Simulation summary

Compound  System  Functional  Remark  Result
amorphous SiO2 with 4.1 OH per nm²  Si atom (in C7H20NSi, which has no bond to the surface; bonded to 3 C and N) of reacted SiMe3(NEt2) (turned into C7H20NSi (with H from the slab, with no bond to the surface)), coverage 0.69 per nm²  r²SCAN ΔSCF on r²SCAN+rVV10 geometries  its lab check passed, but had no case like this; one small patch, and a learned potential made the glass; the surface is metastable, as it has a lower form; other products may be lower  EB(Si 2p3/2) (adsorbate-free surface E_vac = 0, calibrated to one experimental line) 106.82 eV; Si 2p3/2 binding energy shift relative to the substrate peak -2.04 eV; Si 2p3/2 BE shift from the substrate line (initial-state part only) -1.64 eV; final-state contribution to the Si 2p3/2 core-level shift relative to the substrate peak -0.40 eV
Si(111), with one Cl on each top Si atom  surface Si atom (bonded to 3 Si, and to C of the adsorbate; 2.0 Å below the adsorbate-free surface's top heavy atom) beside reacted AlMe3 (split into C2H6AlCl (with Cl from the slab, with no bond to the surface) and CH3 (on Si)), coverage 0.87 per nm²  PBEsol ΔSCF on r²SCAN+rVV10 geometries  its lab check passed, but had no case like this; other products may be lower  EB(Si 2p3/2) (adsorbate-free surface E_vac = 0, calibrated to one experimental line) 105.22 eV; Si 2p3/2 binding energy shift relative to the substrate peak 0.09 eV